Calculated properties

Q: What does r2SCAN give for TaW [Cmmm]?
A: The average volume per atom is 16.8 Å^3/atom.

Q: What does r2SCAN+rVV10 give for PtSi(011) on a PtGe(011) substrate?
A: The work of separation is 2.69 J m⁻², the closest atomic contact across the interface is 2.42 Å and the work function difference (PtSi minus PtGe) is 0.131 eV.

Task: estimate the r2SCAN, for its lowest face result for Rh2SiZr [Cmcm, no. 63].
Answer: surface energy 1.95 J m⁻² and Φ 4.21 eV

Task: estimate the r2SCAN+rVV10 with HSE06 band edges result for the BaPdS2(010)/MgI2(0001) heterojunction, coincidence cell 2.
Answer: valence band offset (BaPdS2 relative to MgI2) 2.47 eV and conduction band offset (BaPdS2 relative to MgI2) -0.463 eV

Q: What does r2SCAN give for the (211) surface plane of Pm2Si2Y [P4/mbm, no. 127]?
A: The vacuum work function is 3.22 eV.

Q: What does r2SCAN give for N2TaY [Pnma, no. 62]?
A: The average volume per atom is 12.5 Å^3/atom.

Task: estimate the r2SCAN with HSE06 band edges result for the Ta3Hf–amorphous HfO2 interface (remark: a learned potential made the glass; doubtful).
Answer: ΦBp 4.30 eV

Q: What does r2SCAN+rVV10 give for R32 Ni3S2(10-11) on Pa-3 SrN2O6(100)?
A: The closest atomic contact across the interface is 2.08 Å and the interfacial dipole is 0.134 eV.

Task: estimate the r2SCAN+rVV10 result for CdCl2(0001) on a GaAs(111)A substrate, coincidence cell 2.
Answer: work of separation 0.276 J m⁻², closest atomic contact across the interface 3.11 Å and interfacial dipole -0.0896 eV

Task: estimate the r2SCAN+rVV10 result for tetragonal PbTiO3(100) on a XeF3(010) substrate.
Answer: work of separation 1.07 J m⁻², closest atomic contact across the interface 1.82 Å and interfacial dipole -0.338 eV

Task: estimate the r2SCAN+rVV10 with HSE06 band edges result for I41/amd BaCu2O2(100) on Fd-3m Si(110), fit 4.
Answer: valence band offset (BaCu2O2 relative to Si) -0.826 eV and conduction band offset (BaCu2O2 relative to Si) 0.643 eV

Q: What does r2SCAN+rVV10 give for LaCuO2(01-12) on an AgScSe2(10-12) substrate?
A: The work of separation is 0.990 J m⁻², the closest atomic contact across the interface is 2.00 Å and the interfacial dipole is -1.84 eV.